Simulation summary

HSE06 with spin-orbit coupling run on CdPb₂TeO₆ (space group R3̄) finished: CB-edge spin splitting Δc from HSE06 = 0.000 meV, HSE06 band-gap energy (SOC included) = 3.39 eV, spin splitting at the top of the valence band with the HSE06 hybrid functional = 0.000 meV, HSE06 Rashba coefficient αR at the CBM = 0.00 eV Å, HSE06 Rashba coefficient αR at the VBM = 0.00 eV Å, offset of the smallest direct gap above the band gap from the HSE06 hybrid functional with spin-orbit interaction = 0.79 eV
HSE06 with spin-orbit coupling run on AlSe₂H (space group Pma2) finished: CB-edge spin splitting Δc from HSE06 = 11 meV, HSE06 band-gap energy (SOC included) = 3.88 eV, proportion of spin along one axis at the top of the valence band (HSE06 functional) = 100 %, spin splitting at the top of the valence band with the HSE06 hybrid functional = 34 meV, HSE06 Rashba coefficient αR at the VBM = 0.37 eV Å, offset of the smallest direct gap above the band gap from the HSE06 hybrid functional with spin-orbit interaction = 0.16 eV
HSE06 with spin-orbit coupling run on ZrCl₄ (zirconium(IV) chloride) (space group Pca2₁) finished: CB-edge spin splitting Δc from HSE06 = 0.000 meV, HSE06 band-gap energy (SOC included) = 4.90 eV, proportion of spin along one axis at the top of the valence band (HSE06 functional) = 100 %, spin splitting at the top of the valence band with the HSE06 hybrid functional = 5 meV, HSE06 Rashba coefficient αR at the VBM = 0.06 eV Å, offset of the smallest direct gap above the band gap from the HSE06 hybrid functional with spin-orbit interaction = 0.00 eV
HSE06 with spin-orbit coupling run on rhombohedral caesium germanium iodide finished: CB-edge spin splitting Δc from HSE06 = 13 meV, HSE06 Rashba coefficient αR at the CBM = 0.59 eV Å, uniaxial spin fraction at the CB edge (HSE06) = 50 %, overall single-axis fraction of the CBM spin texture (HSE06) = 50 %, HSE06 VBM valley splitting = 0.000 meV, offset of the smallest direct gap above the band gap from the HSE06 hybrid functional with spin-orbit interaction = 0.00 eV